DFT results

Ce2Co3Ge5 in Ibam by r²SCAN (remark: the magnetic order is undecided) => site magnetic moment (max.) 1.16 Bohr magnetons, saturation magnetisation μ_0M_s 0.00 T, unsigned degree of spin polarisation at EF 56 %
Sc2NiIr5B2 in P4/mbm by r²SCAN => site magnetic moment (max.) 1.03 Bohr magnetons, saturation magnetisation μ_0M_s 0.00 T, unsigned degree of spin polarisation at EF 0.00 %, energy change from FM to the most stable non-FM ordering -17 meV per magnetic atom
Mn3OF5 in C2/m by r²SCAN+U => site magnetic moment (max.) 4.25 Bohr magnetons, saturation magnetisation μ_0M_s 0.00 T, energy change from FM to the most stable non-FM ordering -13 meV per magnetic atom
Sc5O2 in R-3m by r²SCAN (remark: the magnetic order is undecided) => site magnetic moment (max.) 0.40 Bohr magnetons, saturation magnetisation μ_0M_s 0.17 T, unsigned degree of spin polarisation at EF 17 %, energy change from FM to the most stable non-FM ordering 0.0 meV per magnetic atom